| Crystal | Symmetry | System | Theory | Remark | Result |
|---|---|---|---|---|---|
| BN | F-43m | C on B's site next to a vacancy of N | PBE0 | C_B–v_N(-2) can rearrange into a lower defect; the host may rearrange around C_B–v_N(-2); C_B–v_N can rearrange into a lower defect; v_N can rearrange into a lower defect | pair binding energy (positive = bound) for (C_{B}-Va_{N})^2- formed from C_{B}^1- + Va_{N}^1- 3.55 eV |
| monoclinic HfVF6 | #12 | (100) slab, top layer half a plane of F, then 2 F and HfV | r2SCAN+U | - | outward relaxation of surface F atoms relative to the slab center -0.01 Å |
| tetragonal Mg5Zn | #123 | (001) slab, top layer Mg, then Mg, Mg and Zn and, on the other side, top layer Mg, then Mg and Zn | r2SCAN | - | average surface energy of the two slab faces 0.76 J m⁻²; average isotropic surface stress (positive = tensile) 0.8 N/m |
| triclinic Y3BiO7 | #2 | Y self-interstitial | r2SCAN with HSE06 band edges | further charges may be stable | (3+/1+) level relative to the valence band maximum 1.55 eV; (3+/1+) level's depth below the conduction band minimum 1.50 eV |
| orthorhombic Si2(CN2)N2 | #41 | substitutional Co on the Si site | r2SCAN with HSE06 band edges | further charges may be stable | PL FWHM (300 K, hole capture, initial charge -2) 0.61 eV |
| rhombohedral B13C2 | - | (10-14) slab, top layer 3 B, then 3 B and C and, on the other side, top layer B, then 3 B | r2SCAN | - | average surface energy of the two slab faces 2.75 J m⁻²; average isotropic surface stress (positive = tensile) 0.3 N/m |
| θ-aluminium oxide | - | vacant Al site neighboring substitutional N on the O site | PBE0 | N_O–v_Al(-4) may not be converged; N_O–v_Al can rearrange into a lower defect; v_Al(-3) may not be converged | pair binding energy (positive = bound) for (N_{O}-Va_{Al})^4- formed from N_{O}^1- + Va_{Al}^3- -1.32 eV |
| B35 CoSn | - | Co_Sn + Sn_Co antisite pair, charge: 0 | r2SCAN | - | energy cost of swapping two nearby atoms 3.48 eV |
| trigonal ZnS (zinc(II) sulfide) | #156 | Zn-on-S antisite, 1b site (1/3, 2/3, 0.84) | r2SCAN with HSE06 band edges | - | number of unpaired electrons in the +2 charge state 0.00; number of unpaired electrons in the +1 charge state 1; number of unpaired electrons in the 0 charge state 0.00; number of unpaired electrons in the -1 charge state 1 |
| tetragonal Mg4CdS5 | #119 | vacant S site, 4f site at (0, 0.5, 0.05) | r2SCAN with HSE06 band edges | - | 0–0 transition energy for hole capture starting from charge state +1 1.94 eV; E_rel (h⁺ capture at q = +1) 1.18 eV; ⟨ħω⟩ (h⁺ capture, initial q = +1) 19 meV; lower bound on the Huang–Rhys factor S for hole capture in charge state +1 61.9; classical barrier ΔEb for non-radiative hole capture in the +1 charge state 0.12 eV; emission maximum assuming radiative hole capture by a center of charge +1 0.76 eV |
| trigonal CaAs2O6 | #162 | As self-interstitial | r2SCAN with HSE06 band edges | - | (5+/3+) level relative to the valence band maximum 1.85 eV; (5+/3+) level's depth below the conduction band minimum 3.86 eV; (3+/1+) level relative to the valence band maximum 2.64 eV; (3+/1+) level's depth below the conduction band minimum 3.07 eV; (1+/0) level relative to the valence band maximum 4.61 eV; (1+/0) level's depth below the conduction band minimum 1.10 eV |
| monoclinic NaPbB5O9 | #14 | Na-on-Pb antisite, optimal growth conditions for forming the defect | r2SCAN with HSE06 band edges | further charges may be stable | E_form at the VBM (q = 0) 0.97 eV; E_form at the VBM (q = -1) 3.03 eV |